Computed values

Sr2In2Bi3 (space group C2/m, monoclinic) by r2SCAN+rVV10 => nearest-neighbour bond length d(In–Bi) 2.93 Å, nearest-neighbour bond length d(Sr–Bi) 3.40 Å
PuTaO6 (space group C2/m, monoclinic) by r2SCAN => nearest-neighbour bond length d(Ta–O) 1.97 Å, nearest-neighbour bond length d(Pu–O) 1.99 Å